According to HSE06 hybrid DFT, PbSr2B3P3O15 (C2) (+1% uniaxial strain along [100]) has a calculated band gap of 6.70 eV.
According to DFT (PBEsol), CsRb3Pd2H8 (P-4) (at 2 GPa) has a calculated smallest direct gap of 3.028 eV.
At the DFT (PBEsol) level, AuNa5Cl4 (C2/m) shows a calculated band gap of 2.80 eV.
According to PET-OMat-S (machine-learned potential), Sn6ScCa (P4/mmm) has a bulk modulus of 48 GPa.
At the r2SCAN+rVV10+SOC level, BaAl2Ga2O7 (P63/m) (at 6 GPa) shows a calculated band gap of 4.90 eV.
According to r2SCAN meta-GGA, InCa2 (Cmc21) has an energy relative to the P-62m structure of 110.8 meV/atom.
According to OFR2, AsSeBr (P3m1) has a hole mass (harmonic mean over directions) of 0.735 m_e and a median energy of the optical transitions of 3.316 eV.
According to HSE06+D3, C2H6Zn (P21/c) (on the lattice of C2H6Cd) has a calculated smallest direct gap of 5.536 eV.
According to r2SCAN meta-GGA, GaZn3Sr (I4mm) (+1.5% biaxial strain in the (110) plane) has a lattice constant a of 4.356 Å, a lattice constant c of 10.77 Å, a density of 5.751 g/cm³, a mean distance to the nearest neighbour of 2.724 Å, a shortest distance from Ga to its first shell of neighbours of 2.577 Å and a longest distance from Ga to its first shell of neighbours of 2.609 Å.
At the MACE-MPA-0 (machine-learned potential) level, Ni12Pt3Fe (P4/mmm) (at 4 GPa) shows a volume of 11.8 Å³/atom.
When Co (P63/mmc) is measured, the shear modulus is 75 GPa, the Young's modulus is 206 GPa (hcp), the C11 is 307 GPa (hcp, 298 K) and the C12 is 165 GPa (hcp, single crystal, 298 K, adiabatic). According to DFT (PBEsol), α-cobalt (P63/mmc) has a density of states within about 0.2 eV of the Fermi level of 0.851 states/eV per atom, a spin polarisation near the Fermi level of -62.50 %, a shear modulus (Hill average) of 120.1 GPa, a Young's modulus (Hill average) of 309.9 GPa, an elastic constant C11 of 412.9 GPa and an elastic constant C12 of 195.0 GPa.
According to r2SCAN+SOC, iron mononitride (FeN) (I4/mmm) has a net magnetic moment of 0.00 μB/atom.
According to DFT (PBEsol), EuLi4P3 (P4/mmm) has a net magnetic moment of 0.81 μB/atom.
Experimentally, FePt3 (disordered fcc, Fm-3m) at ambient pressure has a saturation moment per atom of 1 μB (disordered by cold working, low temperature). According to MVS, L12 FePt3 (Pm-3m) (at 7.5 GPa) (remark: not the ground state) has a net magnetic moment of 1.26 μB/atom.
At the r2SCAN+D3(BJ) level, WTi2S4Se2 (Cm) shows a density of 5.392 g/cm³, a mean distance to the nearest neighbour of 2.429 Å, a lattice constant a of 17.55 Å, a lattice constant b of 3.356 Å, a lattice constant c of 5.917 Å and a β of the conventional cell of 90.09 °.
At the r2SCAN meta-GGA level, In8N4P2SbAs (Cm) shows a volume of 21.5 Å³/atom.